Rh₄AuZnGa₂ [P4/mmm]; r²SCAN; absorption of a small sphere in water (400 to 700 nm) 17 μm²/μm³; absorption of a small sphere in water (700 to 1350 nm) 6.1 μm²/μm³
Mg₅Zn₂In₄ [Pbam]; r²SCAN; absorption of a small sphere in water (400 to 700 nm) 6.7 μm²/μm³; absorption of a small sphere in water (700 to 1350 nm) 1.3 μm²/μm³
gamma-pentaniobium trisilicide; r²SCAN; absorption of a small sphere in water (400 to 700 nm) 12 μm²/μm³; absorption of a small sphere in water (700 to 1350 nm) 4.3 μm²/μm³
Ba₃Ca₃Ag₄ [Amm2]; r²SCAN; absorption of a small sphere in water (400 to 700 nm) 42 μm²/μm³; absorption of a small sphere in water (700 to 1350 nm) 6.5 μm²/μm³
Ti₆Mo₅Ni [Cmmm]; r²SCAN; absorption of a small sphere in water (400 to 700 nm) 13 μm²/μm³; absorption of a small sphere in water (700 to 1350 nm) 3.3 μm²/μm³
Ca3Pd4Al2 [C2/m]; r²SCAN; absorption of a small sphere in water (400 to 700 nm) 34 μm²/μm³; absorption of a small sphere in water (700 to 1350 nm) 5.2 μm²/μm³
HfV₂Al₄ [I4/mmm]; r²SCAN; absorption of a small sphere in water (400 to 700 nm) 14 μm²/μm³; absorption of a small sphere in water (700 to 1350 nm) 4.3 μm²/μm³
V9Cu [Cmmm]; r²SCAN; absorption of a small sphere in water (400 to 700 nm) 12 μm²/μm³; absorption of a small sphere in water (700 to 1350 nm) 5.1 μm²/μm³
Sc₃Mg₃Pd₂Au [P-62m]; r²SCAN; absorption of a small sphere in water (400 to 700 nm) 26 μm²/μm³; absorption of a small sphere in water (700 to 1350 nm) 5.0 μm²/μm³
Ca4CuAu [C2/c]; r²SCAN; absorption of a small sphere in water (400 to 700 nm) 55 μm²/μm³; absorption of a small sphere in water (700 to 1350 nm) 6.0 μm²/μm³
BaCuSnP [P4/nmm]; r2SCAN+rVV10; absorption of a small sphere in water (400 to 700 nm) 23 μm²/μm³; absorption of a small sphere in water (700 to 1350 nm) 4.6 μm²/μm³
Zr6PtSn2 [P-62m]; r²SCAN; absorption of a small sphere in water (400 to 700 nm) 16 μm²/μm³; absorption of a small sphere in water (700 to 1350 nm) 4.8 μm²/μm³
Gd2AuAl6Si4 [R-3m]; r²SCAN; absorption of a small sphere in water (400 to 700 nm) 12 μm²/μm³; absorption of a small sphere in water (700 to 1350 nm) 5.9 μm²/μm³
BaAg₃Au₂ [P6/mmm]; r²SCAN; absorption of a small sphere in water (400 to 700 nm) 40 μm²/μm³; absorption of a small sphere in water (700 to 1350 nm) 6.1 μm²/μm³
AgAu5Zn6 [Cmmm]; r²SCAN; absorption of a small sphere in water (400 to 700 nm) 17 μm²/μm³; absorption of a small sphere in water (700 to 1350 nm) 1.2 μm²/μm³
MgZr₄Ag [P4/mmm]; r²SCAN; absorption of a small sphere in water (400 to 700 nm) 13 μm²/μm³; absorption of a small sphere in water (700 to 1350 nm) 4.3 μm²/μm³
Ca₃ScGa₄ [P4/mmm]; r²SCAN; absorption of a small sphere in water (400 to 700 nm) 20 μm²/μm³; absorption of a small sphere in water (700 to 1350 nm) 6.4 μm²/μm³
BaAg₂ZnGa [Imm2]; r²SCAN; absorption of a small sphere in water (400 to 700 nm) 25 μm²/μm³; absorption of a small sphere in water (700 to 1350 nm) 4.3 μm²/μm³
V₂MoMn [Fm-3m]; r²SCAN; absorption of a small sphere in water (400 to 700 nm) 8.3 μm²/μm³; absorption of a small sphere in water (700 to 1350 nm) 4.5 μm²/μm³
Zr₄ZnAlN₂ [P-6m2]; r²SCAN; absorption of a small sphere in water (400 to 700 nm) 15 μm²/μm³; absorption of a small sphere in water (700 to 1350 nm) 5.1 μm²/μm³
YZn5 [P6/mmm]; r²SCAN; absorption of a small sphere in water (400 to 700 nm) 15 μm²/μm³; absorption of a small sphere in water (700 to 1350 nm) 3.8 μm²/μm³
SbSe [C2/m]; r2SCAN+rVV10; absorption of a small sphere in water (400 to 700 nm) 8.1 μm²/μm³; absorption of a small sphere in water (700 to 1350 nm) 3.6 μm²/μm³
Sr₂Ir₂Ge [C2/c]; r²SCAN; absorption of a small sphere in water (400 to 700 nm) 13 μm²/μm³; absorption of a small sphere in water (700 to 1350 nm) 5.4 μm²/μm³
Pt₁₂In₃Bi [P4/mmm]; r²SCAN; absorption of a small sphere in water (400 to 700 nm) 10 μm²/μm³; absorption of a small sphere in water (700 to 1350 nm) 2.4 μm²/μm³